r2SCAN+rVV10 predicts that orthorhombic HgCuTl₂Br₅ in Cmc2₁, #36 has a mean Bader basin volume (Tl) of 29.9 Å³, a mean Bader basin volume (Cu) of 15.4 Å³, a mean Bader basin volume (Hg) of 21.5 Å³ and a mean Bader basin volume (Br) of 33.2 Å³.